Formula	Space group	System	Functional	Result
In4NAs2Bi	No. 156	-	BEEF-vdW	density of electronic states g(E) within roughly 0.2 eV on either side of the Fermi level 0.224 states/eV per atom
ZrAuCu4	No. 216	+0.8% biaxial strain in the (111) plane	DFT-r2SCAN	density of electronic states g(E) within roughly 0.2 eV on either side of the Fermi level 0.527 states/eV per atom; E(ε) − E(0) 1.637 meV/atom; mean in-plane stress (negative in compression) 2.298 GPa
ZrNb2C2	No. 166	-	r²SCAN+D3(BJ)+SOC	density of electronic states g(E) within roughly 0.2 eV on either side of the Fermi level 0.249 states/eV per atom
CaLaZn3In	No. 156	on the lattice of BaLaZn3In	vdW-DF2	density of electronic states g(E) within roughly 0.2 eV on either side of the Fermi level 0.976 states/eV per atom